Computed values

Ag on Be's site in wurtzite BeO (P63mc) was studied in r2SCAN (remark: the spin is unsure), where its local moment on the Ag atom (charge 0, in its PAW sphere) equals 0.44 μB.